Calculated properties

At the r2SCAN+SOC level, the intermetallic ScZrRuGa(110) surface [P4mm, No. 99] (film thickness 6.9 Å) shows an E$_{vac}$ − E$_F$ of 4.16 eV.
According to r2SCAN+D3(BJ)-ATM, the (001) surface of Mg2PdSn2 [I41/amd] (19.6 Å film) has an E$_{vac}$ − E$_F$ of 4.04 eV.